Formula	Space group	Case	Theory	Result
As1 Li1 Mg1 Pt1	#216	lattice fixed to that of LiMgPtSb	DFT (PBEsol)	average nearest-neighbor distance 2.797 Å; average distance from the As site to its 8 nearest neighbors 2.797 Å
Cd1 Mg1 Te4 Zn2	#82	-	DFT (PBEsol)	electron effective mass 0.10 m0
Cr1 Hf6 In3 Nb2	#65	-	HSE06 hybrid DFT	calculated E$_{g}$ 0.00 eV
MoPt2-type VPt$_{2}$	-	-2.25% (010) biaxial strain	HSE06 hybrid DFT	density of states within about 0.2 eV of the Fermi energy 0.462 states/eV per atom; average electron speed at the Fermi level 6.923 10⁵ m/s; strain energy 17.31 meV per atom; mean in-plane stress (negative in compression) -9.426 GPa